Calculated properties

formula, space group, system, method, remark, result
AlAu4, "R-3m, no. 166", -, r²SCAN, -, density of states N(E) averaged over approximately E_F ± 0.4 eV 0.283 states/eV per atom
Br6IrRu, "P-31m, no. 162", "neutral Br monovacancy, 24-atom cell", PBE+D3(BJ), -, density of states N(E) averaged over approximately E_F ± 0.4 eV 0.510 states/eV per atom
AlLiNi4Se8, "I-4m2, no. 119", "neutral Ni monovacancy, 28-atom cell", r²SCAN, -, density of states N(E) averaged over approximately E_F ± 0.4 eV 0.625 states/eV per atom
N6Nb3Ta2Zr, "Amm2, no. 38", -, GGA-PBE, -, density of states N(E) averaged over approximately E_F ± 0.4 eV 0.283 states/eV per atom
HgK3Sb3Zn2, "R32, no. 155", -, GGA-PBE, -, density of states N(E) averaged over approximately E_F ± 0.4 eV 0.046 states/eV per atom; excess enthalpy over a mechanical mixture of P-6m2 KHgSb and P-6m2 KZnSb 3.604 meV per atom
Li6S8SiW, "P-42m, no. 111", -, GGA-PBE, "doubtful: the average over energy may be far from the value at the Fermi level itself, and can even change the other way", density of states N(E) averaged over approximately E_F ± 0.4 eV 0.467 states/eV per atom
C2Zr3, "R-3c, no. 167", -, PBEsol+SOC, -, density of states N(E) averaged over approximately E_F ± 0.4 eV 0.625 states/eV per atom
NiRuSi4, "P4/mmm, no. 123", "Ag substitutional on Ru, 1 in 4", GGA-PBE, -, density of states N(E) averaged over approximately E_F ± 0.4 eV 0.279 states/eV per atom
CrN3Ti2, "P-3m1, no. 164", "Sn substitutional on Cr, 1 in 4", GGA-PBEsol, -, density of states N(E) averaged over approximately E_F ± 0.4 eV 0.401 states/eV per atom; DOS spin polarization near E_F 2.98 %; net spin magnetisation per cell 7.209 μB; maximum site-projected spin moment 2.371 μB
Si2CGe, R3m, -, GGA-PBEsol, doubtful, density of states N(E) averaged over approximately E_F ± 0.4 eV 0.260 states/eV per atom
LaNi2Si, "R-3m, no. 166", "neutral Si monovacancy, 32-atom cell", r²SCAN, -, density of states N(E) averaged over approximately E_F ± 0.4 eV 0.698 states/eV per atom
SrFe2As2, I4/mmm, "neutral Fe vacancy, 25-atom cell", GGA-PBEsol, -, density of states N(E) averaged over approximately E_F ± 0.4 eV 0.801 states/eV per atom
Hf3Ti3O, Cm, "Zr substituting for Hf (site 2 of 2), 8.33% Zr", LDA, -, density of states N(E) averaged over approximately E_F ± 0.4 eV 0.890 states/eV per atom
Al2C3Zr5, "C2/m, no. 12", "B substitutional on C (site 1 of 2), 1 in 9", GGA-PBEsol, -, density of states N(E) averaged over approximately E_F ± 0.4 eV 0.385 states/eV per atom
HfNbCrN3, P3m1, -, GGA-PBE, -, density of states N(E) averaged over approximately E_F ± 0.4 eV 0.294 states/eV per atom
Ge2Si2TaW, "Cm, no. 8", -, WC, -, density of states N(E) averaged over approximately E_F ± 0.4 eV 0.262 states/eV per atom